Simulation summary

ordered In$_{0.5}$Al$_{0.5}$Sb (#31) by DFT-PBEsol → maximum distance from In to its first-shell neighbors 2.821 Å